PET-MAD-S 1.6 (machine-learned potential) predicts that tetragonal Ba₃Sn₂Te₇ (I4/mmm, #139) (remark: without LO-TO splitting) has a top zone-centre optical mode of 196 cm^-1.

DFT (PBE) predicts that tetragonal Cs₂PbSnCl₆ (P4/mmm, #123) (remark: without LO-TO splitting) has a top zone-centre optical mode of 225 cm^-1.

DFT (PBEsol) predicts that MoSi2-type FeAl₂ (remark: without LO-TO splitting) has a top zone-centre optical mode of 467 cm^-1.

DFT (PBE) gives cubic CsPbF3 (Pm-3m) (remark: doubtful; without LO-TO splitting) a top zone-centre optical mode of 152 cm^-1.